{"compound": "Hf4ZrN5", "space_group": "I4/m, tetragonal", "system": "chlorine at the nitrogen position (next to 5 Hf and 1 Zr), 6.67% Cl doping", "method": "rev-vdW-DF2", "density of states within about 0.4 eV of the Fermi level [states/eV per atom]": 0.327}
{"compound": "HfTaSn2S8", "space_group": "P2/m", "method": "rev-vdW-DF2", "density of states within about 0.4 eV of the Fermi level [states/eV per atom]": 0.181}
{"compound": "Nb3B2", "space_group": "P4/mbm, tetragonal", "method": "DFT (LDA)", "density of states within about 0.4 eV of the Fermi level [states/eV per atom]": 0.316}
{"compound": "SrAgNiAs2", "space_group": "I-4m2, tetragonal", "system": "neutral silver vacancy, (001)-oriented, in-plane biaxial strain of +2%, supercell size 25 atoms", "method": "DFT (PBEsol)", "density of states within about 0.4 eV of the Fermi level [states/eV per atom]": 0.472}
{"compound": "MoVS4", "space_group": "P-3m1, trigonal", "method": "DFT (LDA)", "density of states within about 0.4 eV of the Fermi level [states/eV per atom]": 0.366, "spin polarisation near the Fermi level [%]": -7.31, "largest spin moment on one atom [μB]": 0.366}
{"compound": "Au5CuSn6", "space_group": "P-3m1", "method": "PBE+SOC", "density of states within about 0.4 eV of the Fermi level [states/eV per atom]": 0.341}
{"compound": "BaAl4", "space_group": "Immm", "system": "Rb substituting for Ba, under -3% of biaxial strain in the (100) plane, 20% Rb", "method": "DFT (PBE)", "density of states within about 0.4 eV of the Fermi level [states/eV per atom]": 0.291}
{"compound": "KAu4Ge2", "space_group": "I4/mcm, tetragonal", "method": "DFT (r2SCAN)", "remark": "doubtful", "density of states within about 0.4 eV of the Fermi level [states/eV per atom]": 0.301}
{"compound": "RuCoNiAl", "space_group": "F-43m, cubic", "system": "neutral nickel-on-cobalt antisite, 32-atom supercell", "method": "MS2", "density of states within about 0.4 eV of the Fermi level [states/eV per atom]": 0.651, "spin polarisation near the Fermi level [%]": 11.52, "net spin moment of the cell [μB]": 16.99, "largest spin moment on one atom [μB]": 1.310}
{"compound": "Si2GeSn", "space_group": "R3m, rhombohedral", "system": "carbon at the germanium position, substitution level 1/7", "method": "DFT (PBE)", "density of states within about 0.4 eV of the Fermi level [states/eV per atom]": 0.069}
{"compound": "TiTaAlC", "space_group": "P-3m1", "system": "neutral Ta vacancy, 32-atom cell", "method": "DFT (PBEsol)", "density of states within about 0.4 eV of the Fermi level [states/eV per atom]": 0.380}
{"compound": "Ti5NbN6", "space_group": "C2/m, monoclinic", "method": "DFT (PBEsol)", "density of states within about 0.4 eV of the Fermi level [states/eV per atom]": 0.410}
{"compound": "CaGa", "space_group": "Cmcm, orthorhombic", "method": "MS2", "density of states within about 0.4 eV of the Fermi level [states/eV per atom]": 0.459}
{"compound": "Hf4Zr2C3N3", "space_group": "Cm", "system": "neutral N vacancy (site 3 of 3), 24-atom cell", "method": "DFT (PBE)", "density of states within about 0.4 eV of the Fermi level [states/eV per atom]": 0.242}
{"compound": "WIr3O8", "space_group": "Immm", "system": "Bi substituting for Ir (site 1 of 2), 1 in 6", "method": "BLYP", "density of states within about 0.4 eV of the Fermi level [states/eV per atom]": 0.437}
{"compound": "Sn3Si7", "space_group": "R3m, rhombohedral", "system": "arsenic at the silicon position (site 7 of 7), 14.3% As doping", "method": "DFT (r2SCAN)", "density of states within about 0.4 eV of the Fermi level [states/eV per atom]": 0.131}
{"compound": "hP12-WB2", "system": "neutral tungsten vacancy, 48-atom supercell", "method": "DFT (PBEsol)", "density of states within about 0.4 eV of the Fermi level [states/eV per atom]": 0.266}
{"compound": "Hf4Co7Ge6", "space_group": "Im-3m, cubic", "method": "DFT (PBEsol)", "density of states within about 0.4 eV of the Fermi level [states/eV per atom]": 0.477}
{"compound": "Cd2AsBr", "space_group": "P3m1, trigonal", "system": "neutral arsenic-on-cadmium antisite (4-fold site), 36-atom supercell", "method": "DFT (PBE)", "density of states within about 0.4 eV of the Fermi level [states/eV per atom]": 0.138}
{"compound": "Zr2As3Se", "space_group": "P4mm", "system": "Cl substituting for Se, 1 in 4", "method": "DFT (PBEsol)", "density of states within about 0.4 eV of the Fermi level [states/eV per atom]": 0.280}
{"compound": "RuRhAl2", "space_group": "P4/mmm, tetragonal", "system": "manganese at the ruthenium position, 12.5% Mn doping", "method": "r²SCAN+rVV10", "density of states within about 0.4 eV of the Fermi level [states/eV per atom]": 0.277, "spin polarisation near the Fermi level [%]": -2.35, "net spin moment of the cell [μB]": 3.602, "largest spin moment on one atom [μB]": 3.325}
{"compound": "MnPtSb", "space_group": "F-43m, cubic", "observed": "ordered moment = 4.02 μB (half-Heusler, for Mn, spin moment only, XMCD sum rules)", "method": "LAK", "density of states within about 0.4 eV of the Fermi level [states/eV per atom]": 0.306, "spin polarisation near the Fermi level [%]": 48.49, "largest spin moment on one atom [μB]": 4.180}
{"compound": "half-Heusler NiMnSb", "system": "neutral antimony vacancy, 24-atom supercell", "method": "DFT (PBEsol)", "density of states within about 0.4 eV of the Fermi level [states/eV per atom]": 0.417, "spin polarisation near the Fermi level [%]": 30.12, "net spin moment of the cell [μB]": 31.78, "largest spin moment on one atom [μB]": 3.708}
{"compound": "NaSb2", "space_group": "Fd-3m", "system": "neutral Na vacancy, 48-atom cell", "method": "DFT (r2SCAN)", "remark": "doubtful", "density of states within about 0.4 eV of the Fermi level [states/eV per atom]": 0.224}